Task: estimate the vdW-DF3-opt2 result for the (001) surface of Zr2O (space group P42/mnm) (9.8 Å film).
Answer: density of states N(E) averaged over approximately E_F ± 0.2 eV 0.808 states/eV per atom

Task: estimate the DFT-PBEsol result for Ni₃Pt₅Pd₆Al₂ (space group C2, #5) (remark: doubtful).
Answer: density of states N(E) averaged over approximately E_F ± 0.4 eV 1.083 states/eV per atom

Task: estimate the SevenNet-0 (machine-learned potential) result for Sc₆IrCo₅ (space group Cmmm, #65).
Answer: Hill-averaged shear modulus G_H 39.30 GPa, E_Hill 108.4 GPa, ν_VRH 0.379, speed of sound (longitudinal, polycrystalline) 5.469 km s⁻¹, aggregate shear-wave velocity V_S 2.418 km s⁻¹ and Debye characteristic temperature from elastic data 325.4 K

Q: What does r2SCAN+D3(BJ) give for a (101̄0)-oriented surface of MAX-phase Hf₂AlC (film thickness 8.4 Å)?
A: The work function Φ is 3.92 eV.

Q: What does N12-SX give for a (100)-oriented surface of InGa₂Al₃P₆ (space group C2, #5) (film thickness 11.7 Å)?
A: The computed E_g (direct) is 1.999 eV.

Task: estimate the optB88-vdW result for HfSn₃SSe₇ (space group P3m1, #156).
Answer: computed largest eigenvalue gap in the neighborhood of the Fermi level 0.552 eV and computed HOMO-LUMO energy gap ΔE_HL 0.552 eV

Task: estimate the r2SCAN+D3(BJ) result for a neutral bismuth vacancy (site 1 of 2) in BaBi₄O₆Cl₂ (space group I4/mmm, #139) (26-atom supercell, referenced to the pure elements).
Answer: E_form 5.24 eV

Task: estimate the AM05 result for CaPt₃P (space group I4mm, #107).
Answer: density of states N(E) averaged over approximately E_F ± 0.4 eV 0.489 states/eV per atom

Task: estimate the DFT-HSE06 result for a neutral carbon vacancy (site 2 of 6) in Si₂C₃ (space group Cm, #8) (50-atom simulation cell).
Answer: computed HOMO-LUMO energy gap ΔE_HL 0.578 eV

Task: estimate the rev-vdW-DF2 result for a neutral vanadium vacancy (14-fold site) in V₆Ge₂P (space group P31m, #157) (27-atom supercell, referenced to the pure elements) (remark: doubtful: it includes the strain energy of another functional's geometry).
Answer: E_form 1.12 eV

Task: estimate the DFT-HSE06 result for cadmium on the zinc site in ZnTe (space group P6₄22, #181) (1 out of 12).
Answer: computed largest eigenvalue gap in the neighborhood of the Fermi level 1.220 eV and computed HOMO-LUMO energy gap ΔE_HL 1.220 eV
Experimentally, undoped ZnTe (phase not stated) has a band gap of 2.25 eV (direct, mainly room-temperature values).

Q: What does DFT-HSE06 give for a (010)-oriented surface of Be₂ZnSe₃ (space group Cc, #9) (film thickness 16.9 Å)?
A: The mean nearest-neighbor separation is 2.242 Å, the slab thickness between the outermost nuclei is 15.32 Å and the shortest interatomic distance d_min is 2.138 Å.

Q: What does DFT-PBEsol give for iodine on the bromine site (3-fold site) in Cs₃Li₂Br₅ (space group Cm, #8) (1 out of 15)?
A: The ΔE_sub is 0.62 eV.

Q: What does DFT-PBEsol give for AgCuIn₂Bi₂ (space group F222, #22)?
A: The density of states N(E) averaged over approximately E_F ± 0.4 eV is 0.372 states/eV per atom.

Q: What does HISS give for Ti₂Ir₆B (space group P4/mmm, #123)?
A: The density of states N(E) averaged over approximately E_F ± 0.4 eV is 0.249 states/eV per atom.

Task: estimate the MACE-MPA-0+D3(BJ) (machine-learned potential) result for MgCd₃Zn₂S₆ (space group P31m, #157).
Answer: volume per atom 22.7 Å³ per atom

Task: estimate the PBEsol+DMFT result for Ba₂PdCuP₂ (space group P6̄m2, #187).
Answer: max. long-lived d moment (PM state) 0.027 μB and highest instantaneous on-site magnetic moment of the d electrons 0.649 μB

Q: What does DFT-r2SCAN give for a (112̄0)-oriented surface of ZrAgAl (space group P6̄m2, #187) (film thickness 4.5 Å)?
A: The mean nearest-neighbor separation is 2.821 Å, the slab thickness between the outermost nuclei is 2.630 Å and the shortest interatomic distance d_min is 2.766 Å.

Task: estimate the DFT-HSE06 result for zinc on the vanadium site in MgVO₃ (space group Cmcm, #63) (8.33% Zn-doped) (remark: doubtful).
Answer: computed largest eigenvalue gap in the neighborhood of the Fermi level 1.683 eV

Task: estimate the SevenNet-0 (machine-learned potential) result for Ba₂MgAu₆Si (space group R3̄m, #166).
Answer: stiffness matrix element C44 15.12 GPa, ν_VRH 0.386, speed of sound (longitudinal, polycrystalline) 2.953 km s⁻¹, aggregate shear-wave velocity V_S 1.275 km s⁻¹ and Debye characteristic temperature from elastic data 145.6 K

Task: estimate the DFT-PBEsol result for Cs₂Ca₂PAs (space group P4mm, #99).
Answer: stiffness matrix element C13 14.88 GPa, stiffness matrix element C33 35.79 GPa, stiffness matrix element C44 7.17 GPa and ν_VRH 0.276

Q: What does HSE12s give for a (100)-oriented surface of Zr₂InAl (space group I4̄m2, #119) (film thickness 10.4 Å)?
A: The computed VBM–CBM gap is 0.00 eV.

Q: What does DFT (LDA) give for L12 LaSn₃?
A: The density of states N(E) averaged over approximately E_F ± 0.4 eV is 0.506 states/eV per atom.

Task: estimate the PET-OMAD-S (machine-learned potential) result for BaZn₂Sb₂ (space group P3̄m1, #164).
Answer: volume per atom 28.1 Å³ per atom

Task: estimate the PET-OMat-S (machine-learned potential) result for a (112̄0)-oriented surface of Rb₂LiRhH₆ (space group P3̄m1, #164) (film thickness 8.9 Å).
Answer: surface energy 0.30 J/m^2

Q: What does DFT-PBEsol give for In₂Ga₂STe₃ (space group R3m, #160)?
A: The density of states N(E) averaged over approximately E_F ± 0.2 eV is 0.355 states/eV per atom, the Hill-averaged shear modulus G_H is 20.59 GPa, the E_Hill is 54.26 GPa, the stiffness matrix element C11 is 81.00 GPa, the stiffness matrix element C12 is 37.68 GPa and the stiffness matrix element C13 is 36.72 GPa.

Q: What does DFT (LDA) give for Ga substituting for Sn in Ca2SnO4 (space group Imma) (1 in 4) (remark: doubtful: it includes the strain energy of another functional's geometry)?
A: The ΔE_sub is 2.22 eV.

Q: What does DFT-PBEsol give for a neutral lanthanum-on-yttrium antisite in LaYBC₂ (space group I4mm, #107) (25-atom supercell, referenced to the pure elements)?
A: The E_form is 0.21 eV.

Q: What does DFT (LDA) give for Y₂RhZn₆ (space group P3̄m1, #164) (remark: doubtful: it includes the strain energy of another functional's geometry)?
A: The formation energy from the elements is -0.36 eV atom⁻¹.

Task: estimate the DFT-r2SCAN result for fluorine on the oxygen site (next to 3 Bi) in MgBi₄O₈ (space group P1̄, #2) (1 out of 16).
Answer: ΔE_sub -1.70 eV

Q: What does HSE06+D3 give for InAlGaSe₃ (space group Cm, #8)?
A: The computed VBM–CBM gap is 1.87 eV.

Task: estimate the r2SCAN+D3(BJ) result for carbon on the nitrogen site (site 1 of 3) in InGa₃Al₂N₆ (space group C2, #5) (1 out of 18).
Answer: total spin magnetic moment of the cell 1 μB and largest on-site spin moment 0.384 μB